First-principles data

Sb-doped antipolar orthorhombic Pbca Hf0.5Zr0.5O2 with 6.25% Sb on the cation sites and 1.56% charge-compensating O vacancies on the O sites, stress-free, Hf15Zr15Sb2O63 SQS supercell, one configuration by r2SCAN+rVV10 => effective coordination number of Sb 5.3, average bond length of Sb 2.197 angstrom, effective coordination number of Hf 6.8, average bond length of Hf 2.134 angstrom, effective coordination number of Zr 6.7, average bond length of Zr 2.147 angstrom